Within rVV10, a Sb substitutional on S (site 1 of 4) in 6R-TaS2 (R3m) (substituted fraction x = 1/16) (remark: doubtful: the cells may differ in a second way, such as a distortion that only some of them made, so their differences needn't come from the stated change) is found to have a substitutional energy of 2.2 eV.
A Ta substitutional on In in CuAu-type CuInS2 (substituted fraction x = 1/8) was studied in HSE06 (remark: doubtful: it includes the strain energy of another functional's geometry), where its substitutional energy equals 1.3 eV.